First-principles data

Within DFT-PBE, TiNb2TaC4 (P2/m) (+4.5% uniaxial strain along [100], other dimensions held) is found to have a DOS near EF (about ±0.2 eV) of 0.365 states/eV per atom, a ΔE vs. the undeformed cell of 34.71 meV atom⁻¹ and a uniaxial stress σ (positive in tension) of 21.73 GPa.

B2 YRh (Pm-3m) (at 8 GPa) was studied in DFT-PBE (remark: doubtful), where its DOS near EF (about ±0.2 eV) equals 0.513 states/eV per atom and its Fermi-surface average of vF equals 4.960 10⁵ m/s.

Within DFT (LDA), a 2D sheet of SeTeV (on the lattice of NbTeSe) is found to have a net magnetic moment μ of 0.2 μ_B/atom.

Within MACE-MPA-0 (machine-learned potential), Hf3TiC4 (Pm-3m) is found to have an E_f of -0.9 eV/atom.